Simulation summary

[hybrid DFT (HSE06)] BeCdO2 in I-42d, -1% uniaxial strain along [100]: calculated band gap = 2.88 eV
[DD-r2SCANH] GeO₂ in #164: calculated band gap = 6.83 eV; vs expt.: GeO2 (rutile, P42/mnm): band gap 4.6 eV
[hybrid DFT (HSE06)] chalcopyrite In₀.₅Ga₀.₅P: calculated band gap = 1.95 eV; vs expt.: In0.5Ga0.5P (alloy, F-43m): band gap 1.9 eV (298 K, direct, random alloy (disordered Ga/In))
[DFT (PBEsol)] TeO2 in P212121: calculated band gap = 2.91 eV; vs expt.: TeO2 (α, P41212): optical gap 3.75 eV
[DD-r2SCANH] MgRb₂I₃Cl in #71: calculated band gap = 5.81 eV
[vdW-DF-cx] CdHg2Zn2Se5 in I-4m2, -1% biaxial strain in the (001) plane: calculated band gap = 0.17 eV
[r2SCAN+SOC] WTi₃CN₃ in #123: calculated band gap = 0.00 eV
[PBEsol+SOC] SnAgKCl₆ in #149: calculated band gap = 1.84 eV